ZnP2S6 (C2/c), As replacing S (AsS), site 8f at 0.15 0.44 0.58 by r2SCAN with HSE06 band edges => number of unpaired electrons in the +1 charge state 0.00, number of unpaired electrons in the 0 charge state 1, number of unpaired electrons in the -1 charge state 0.00
Al3Ba3As5 (R-3c), Co replacing Al (CoAl), site 18e at 0.27 0 0.25 by r2SCAN+rVV10 with HSE06 band edges => number of unpaired electrons in the -1 charge state 3, number of unpaired electrons in the -2 charge state 2